tetragonal In7P2As2Sb3 (space group No. 119), S at the Sb position (site 1 of 2), substituted fraction x = 1/6
functional: DFT (LDA)
remark: doubtful: it includes the strain energy of another functional's geometry
substitution energy: -0.4 eV

CaMg3O12 (space group C2)
functional: PBEsol+D3(BJ)
remark: doubtful: it includes the strain energy of another functional's geometry
energy of mixing from CaO3 and MgO3 in the Aea2 structure: -2.776 meV/atom

triclinic TiZr2HfS8 (space group No. 1), Br at the S position (site 8 of 8), substituted fraction x = 1/16
functional: r2SCAN+rVV10
remark: doubtful
calculated widest gap near the Fermi level: 0.670 eV

monoclinic GaIn2Ag3Se6 (space group No. 5), Zn at the In position (site 1 of 3), substituted fraction x = 1/4
functional: DFT-r2SCAN
lattice constant a: 8.541 Å
lattice constant b: 11.46 Å
lattice constant c: 13.56 Å
mean distance from the doped site to its 4 nearest neighbours: 2.463 Å
change in volume per atom: -2.580 %

triclinic Na2BSO4F3 (space group No. 2), N at the O position (site 2 of 4), 12.5% N doping
functional: DFT (LDA)
net spin moment of the cell: 1 μB
largest spin moment on one atom: 0.510 μB

tetragonal AlZn2Pd5 (space group No. 139), (100)-oriented surface, film thickness 6.0 Å
functional: DFT-PBEsol
work function: 4.7 eV

rhombohedral PdMgSrBa (space group No. 160), neutral Pd-on-Sr antisite defect, supercell of 28 atoms
functional: DFT-r2SCAN
mean outward shift of the defect site's first shell of neighbours: -0.044 Å
largest shift of a host atom: 0.255 Å

trigonal CrTa2Se4Te2 (space group No. 156)
functional: SCAN+rVV10
remark: not the ground state; doubtful
density of states within about 0.4 eV of the Fermi level: 0.623 states/eV per atom

tetragonal Cs3H2F (space group No. 139), (100)-oriented surface, film thickness 10.8 Å
functional: rSCAN
electron affinity: 0.7 eV

tetragonal Al2AuTi (space group No. 123)
functional: EAM (force field)
remark: doubtful: it relaxed to a cell whose proportions differ from the given one's by over 8%
shear modulus (Hill average): 19.14 GPa
Young's modulus (Hill average): 52.88 GPa
elastic constant C11: 111.6 GPa
elastic constant C12: 90.76 GPa
elastic constant C13: 64.12 GPa
elastic constant C33: 68.00 GPa

trigonal ZnCuTe2 (space group No. 156), (11-20)-oriented surface, film thickness 4.1 Å
functional: PBEsol+D3(BJ)
remark: doubtful: it includes the strain energy of another functional's geometry
surface energy: 0.6 J/m2

hexagonal Sc4C2SbP (space group No. 187)
functional: r2SCAN+SOC
density of states within about 0.4 eV of the Fermi level: 0.218 states/eV per atom

cubic WTa (space group No. 227), (110)-oriented surface, film thickness 9.1 Å
functional: DFT-PBEsol
work function: 4.8 eV

orthorhombic CN (space group No. 58), Co at the C position, substituted fraction x = 1/16
functional: r2SCAN+rVV10
calculated gap between filled and empty levels: 0.760 eV

rhombohedral InMg5 (space group No. 155), (10-10)-oriented surface, film thickness 9.5 Å
functional: DFT-HSE06
calculated band gap: 0.0 eV

monoclinic NbZrSe4 (space group No. 10), 2D sheet, 2-layer stack
functional: r2SCAN+D3(BJ)
work function: 5.2 eV

tetragonal ordered Ba0.5Ca0.5Au (space group No. 123)
functional: DFT-PBEsol
formation energy: -0.7 eV/atom

WNbS3Se, 2D sheet
functional: DFT-r2SCAN
remark: doubtful
work function: 6.0 eV

monoclinic Ti8C3N4 (space group No. 12), Si at the C position (site 2 of 2), substituted fraction x = 1/6
functional: DFT-r2SCAN
density of states within about 0.4 eV of the Fermi level: 0.359 states/eV per atom

tetragonal Mn2BaAs2O (space group No. 123), neutral H in an interstitial position, supercell of 24 atoms
functional: DFT-r2SCAN
density of states within about 0.4 eV of the Fermi level: 0.374 states/eV per atom
spin polarisation near the Fermi level: 4.75 %
net spin moment of the cell: 0.708 μB
largest spin moment on one atom: 3.757 μB

tetragonal Y4Sb3Bi (space group No. 139)
functional: MACE-MPA-0 (machine-learned potential)
elastic constant C44: 23.43 GPa
highest zone-centre vibration of the computed cell: 163.1 cm⁻¹
Poisson's ratio (Hill average): 0.249
longitudinal speed of sound in a polycrystal: 4.025 km/s
transverse speed of sound in a polycrystal: 2.327 km/s
elastic Debye temperature: 246.0 K

orthorhombic Rh5NiMnTa (space group No. 47)
functional: MACE-MPA-0 (machine-learned potential)
bulk modulus: 233 GPa

cubic Cu3TiS4 (space group No. 215), neutral vacancy on the Ti sublattice, 32-atom simulation cell, with respect to the elemental phases
functional: DFT-HSE06
remark: doubtful: it includes the strain energy of another functional's geometry
formation energy: 6.6 eV

orthorhombic CdPb2Te3 (space group No. 71), (001)-oriented surface, film thickness 19.9 Å
functional: HISS
electron affinity: 4.2 eV